Simulation summary

Compound, Symmetry, System, Functional, Bulk modulus K [GPa]
monoclinic Pd4SnPbGe2, "P21, monoclinic", superlattice period 2 + 2, PET-OMat-S (machine-learned potential), 102
monoclinic PdPtGeSi, "Pm, monoclinic", superlattice period 1 + 1, MACE-MPA-0 (machine-learned potential), 145